We ran PBEsol on r2SCAN+rVV10 geometries on a free-standing (-101) film of 5 cation layers cut from monoclinic (P21/c) Hf0.5Zr0.5O2 (Hf and Zr in alternate planes, bare) (remark: not checked against measurements) and found that its surface energy γ (mean of both faces) is 1.43 J/m2, its total energy relative to the bulk m-phase (P21/c) is 624.4 meV per cation and its abs. face-to-face vacuum-level offset is 0.05 eV.
When a free-standing (001) film of 6 cation layers cut from tetragonal (P42/nmc) HfO2 (indexed on a 3.6 × 3.6 × 5.2 Å cell, with 2 × (O replaced by NH) on each face per 25 Å² cell) is calculated with one-shot HSE06 on r2SCAN+rVV10 orbitals and geometries (remark: not checked against measurements; it may have no barrier to the lower form; only metastable), the surface energy γ (mean of both faces, relative to the crystal and free NH3 and H2O at 0 K) is 2.67 J/m2, the excess energy over the bulk monoclinic (P21/c) polymorph and free NH3 and H2O molecules at 0 K is 862.2 meV per cation and the ΔE per O → NH substitution vs. the bare slab (NH3 in, H2O out, negative if favorable) is 1.063 eV.
When a slab model of the orthorhombic Pca21 ZrO2 (100) surface (free-standing, 6 cation layers) (c-axis polarization, 2 HF added to each side of the slab, in-plane cell area 26 Å²) is calculated with r2SCAN on r2SCAN+rVV10 geometries (remark: not checked against measurements), the surface energy γ (mean of both faces, relative to the crystal and free HF at 0 K) is -0.91 J/m2, the E_form from bulk monoclinic P21/c and free molecular HF at 0 K is -193.3 meV per cation, the parent bulk phase energy with the monoclinic (P21/c) bulk set to zero is 50.0 meV per cation and the reaction energy per HF taken up by the bare film (negative if exothermic) is -1.939 eV.
We ran LDA on r2SCAN+rVV10 geometries on a free-standing (001) film of 10 cation layers cut from rutile (P42/mnm) TiO2 (in-plane lattice relaxed, with areas as cut, bare) (remark: not checked against measurements) and found that its surface energy γ (mean of both faces) is 1.57 J/m2 and its abs. face-to-face vacuum-level offset is 0.00 eV.
When a free-standing (0001) film of 4 cation layers cut from wurtzite (P63mc) ZnO (2×2 cell, with 2 × (OH⁻ added on the positive face and H⁺ added on the negative face) per 36 Å² cell) is calculated with one-shot HSE06 on r2SCAN+rVV10 orbitals and geometries (remark: not checked against measurements), the surface energy γ (mean of both faces, relative to the crystal and free H2O at 0 K) is 0.45 J/m2 and the E_rel (refs. bulk P63mc WZ and free H2O, 0 K) is 125.8 meV per cation.